First-principles data

We ran DFT (PBEsol) on the band of the Si-O stretch of OH bonded to Mo and Si (one mode per cell) at the reacting site after the step O-MoOCl3* + H → O-MoOCl2* + HCl (earlier: MoOCl4 binds at O-H and loses Cl as HCl) on α-cristobalite SiO2(101) with 4.9 single silanols per nm² (1.6 nm² cell) (remark: not checked against measurements; the product may have lower forms; less sure, as it couples to atoms that were held) and found that its surface-normal component of the infrared intensity per cell is 25 km/mol.